Formula, Case, Method, Remark, Initial-state Ga 2p binding-energy shift from the perfect crystal (one atom 1.5 Å from the defect's centre) [eV], Initial-state Ga 2p binding-energy shift from the perfect crystal (one atom 2.0 Å from the defect's centre) [eV], Initial-state Ga 2p binding-energy shift from the perfect crystal (mean over 2 atoms 3.1 Å from the defect's centre) [eV], Initial-state Ga 2p binding-energy shift from the perfect crystal (mean over 2 atoms 3.2 Å from the defect's centre) [eV], Initial-state Ga 2p binding-energy shift from the perfect crystal (one atom 4.2 Å from the defect's centre) [eV], Initial-state Ga 2p binding-energy shift from the perfect crystal (one atom 4.3 Å from the defect's centre) [eV]
cubic GaAs, "nearest-neighbor Se_As–Ga_As pair, q = -1", r2SCAN, "such values missed their lab check, which had only other elements; one k-point can split like atoms by about 0.3 eV", -0.64, -2.33, -1.01, 0.21, -0.99, 0.21